Calculated properties

Si₂CN₄ (space group Aea2), Ta incorporated on the C sublattice; r²SCAN with HSE06 band edges (remark: the carriers may be the host's own; a charge may not be stable; this method missed its lab check); minimum stable charge q_min: -3 e